Simulation summary

compound	system	functional	remark	TS energy vs. isolated neutral passivated site + H2(g) [eV]
an O dangling bond (backed by one Hf) near the interface of amorphous HfO2 on monolayer WS2	1.4 Å into the amorphous HfO2 from interface 1, total charge 0, reaction: O-H + H′2 → O-H′ + HH′	RPBE	one path at one site in one model; more than one step, with one saddle converged; not checked against measurements	2.03
an N dangling bond (backed by three Ga) near the interface of Si3N4 on the polar faces of GaN	0.8 Å into the GaN from interface 2, the N face, (000-1), of GaN against Si3N4, total charge 0, reaction: N-H + H′2 → N-H′ + HH′	HISS	one path at one site in one model; an end point may not be fully relaxed; more than one step, with one saddle converged; not checked against measurements	1.40
a Ga dangling bond (backed by three N) near the interface of SiO2 on the polar faces of GaN	0.7 Å into the GaN from interface 1, the Ga face, (0001), of GaN against SiO2, total charge 0, reaction: Ga-H + H′2 → Ga-H′ + HH′	r2SCAN+rVV10	one path at one site in one model; an end point may not be fully relaxed; more than one step, with one saddle converged; not checked against measurements	1.07
an O dangling bond (backed by one Hf) near the interface of amorphous HfO2 on monolayer WSe2	1.2 Å into the amorphous HfO2 from interface 1, total charge 0, reaction: O-H + H′2 → O-H′ + HH′	HISS	one path at one site in one model; more than one step, with one saddle converged; not checked against measurements	0.81
O dangling bond (backed by one Si) near the interface of SiO2 on Si0.75Ge0.25(001) strained to Si	5.3 Å into the amorphous SiO2 from interface 1, total charge 0, reaction: O-H + H′2 → O-H′ + HH′	r2SCAN	one path at one site in one model; the same calculation in HSE06 missed its lab check	2.88
Si_2O≡Si dangling bond near the Si(001)/HfO2 interface	0.6 Å into the Si from interface 2, the lower (001) face of Si against HfO2, total charge 0, reaction: Si-H + H′2 → Si-H′ + HH′	RPBE	one path at one site in one model; the same calculation in HSE06 missed its lab check	2.40
•N≡Si2Al center near the Si3N4 interface with polar Al0.25Ga0.75N surfaces	1.2 Å into the amorphous Si3N4 from interface 1, the metal face, (0001), of Al0.25Ga0.75N against Si3N4, total charge 0, reaction: N-H + H′2 → N-H′ + HH′	r2SCAN+rVV10	one path at one site in one model; an end point may not be fully relaxed; more than one step, with one saddle converged; not checked against measurements	2.32
N dangling bond bonded to two Si, close to the interface of Si2N2O on (001) Si	4.6 Å into the amorphous Si2N2O from interface 1, total charge 0, reaction: N-H + H′2 → N-H′ + HH′	r2SCAN	one path at one site in one model; more than one step, with one saddle converged; not checked against measurements	2.11
As_2O≡Ga• centre near the interface of Al2O3 on Ga-terminated GaAs(001)	0.8 Å into the GaAs from interface 1, the upper cation-terminated (001) face of GaAs against Al2O3, total charge 0, reaction: Ga-H + H′2 → Ga-H′ + HH′	r2SCAN+rVV10	one path at one site in one model; a doubtful saddle; no saddle lies above both ends; not checked against measurements	1.57
Si dangling bond back-bonded to three Si atoms near the Al2O3/Si(001) interface	0.9 Å into the Si from interface 1, the upper (001) face of Si against Al2O3, total charge 0, reaction: Si-H + H′2 → Si-H′ + HH′	HISS	one path at one site in one model; more than one step, with one saddle converged; the same calculation in HSE06 missed its lab check	2.22